RPBE//rev-vdW-DF2 predicts that the Hacac/Mo(111) adsorption system (Hacac: acetylacetone (enol)) (remark: the same calculation in rev-vdW-DF2 missed its lab check on binding energies) has a ΔG_ads (harmonic approximation, 200 °C, 10 Pa) of 0.68 eV, a ΔG_ads (harmonic approximation, 300 °C, 10 Pa) of 0.99 eV and a ΔG_ads (harmonic approximation, 400 °C, 10 Pa) of 1.29 eV.

B2GP-PLYP-D3(BJ)//ωB97X-D3(BJ) predicts that the electron-induced loss of a singly charged bromine cation from gas-phase MoBr2(CO)3 leaving neutral MoBr(CO)3 and 2 free electrons (remark: not checked against measurements; a ground state's spin is unsure) has a thermodynamic threshold energy at 0 K of 14.30 eV.

r2SCAN+rVV10 predicts that one He atom in amorphous Si3N4 (at one cell's bottleneck, in a ring of 4 Si and 4 N atoms, centred 1.39 Å from the nearest atom of the undisturbed glass, closest contact He to N 2.04 Å, at the transition state) (remark: a learned potential made the glass) has a QTAIM charge of He of -0.06 e, a greatest distance moved by any atom of the glass of 0.65 Å and a deformation energy of the glass of 0.58 eV.

LAK on r2SCAN geometries gives a Ga atom (with a share of the trapped electrons; neighbours O at 1.88, 1.93 and 1.96 Å; nearest metal Zn at 2.66 Å; 1.68 Å from the defect) at an O vacancy (charge 0; the missing O was bonded to 1 Ga and 2 Zn; nearest metals Zn at 1.5 Å, Ga at 1.7 Å, Zn at 1.9 Å, Zn at 3.2 Å and Zn at 3.5 Å) in InGaZnO4 (amorphous, quench rate = 3 K/ps) (remark: such values missed their lab check; a learned potential made the glass) a C_Q(⁷¹Ga) of -23.1 MHz and a ηQ of 0.47.

RPBE//rev-vdW-DF2 predicts that Ru(0001) with adsorbed PH3 (remark: the same calculation in rev-vdW-DF2 missed its lab check; some starts fell apart, so it may be short-lived) has an energy of adsorption (negative = exothermic) of -1.07 eV.

CCSD(T)//ωB97X-D3(BJ) predicts that the gas-phase dissociative electron attachment e⁻ + GeH2Ph → GeHPh⁻ + H (remark: not checked against measurements) has a thermodynamic threshold energy at 0 K of 1.16 eV.

HSE06-D3(BJ)//r2SCAN+rVV10 predicts that H2 adsorbed on amorphous SiO2 with 4.1 OH per nm², carrying the product of O-H* + RuCp2 → O-Ru(C5H5)* + CpH (lateral cell area: 1.45 nm²) (remark: not checked against measurements; one patch of a glass that a learned potential made; the precursor's own reaction is doubtful; the slab has a lower form) has an adsorption energy for molecular (undissociated) adsorption, negative if favourable of -0.38 eV.

scalar-relativistic ωB97M-V gives the Nb + Tl system (two neutral atoms in free space) (collision treated classically, repulsive wall only, lowest state found, as a function of relative translational energy) (remark: not checked against measurements) a σMT(E = 100 eV) of 5.63 Å², a σMT(E = 300 eV) of 3.58 Å², a σMT(E = 1000 eV) of 2.06 Å² and a σMT(E = 3000 eV) of 1.15 Å².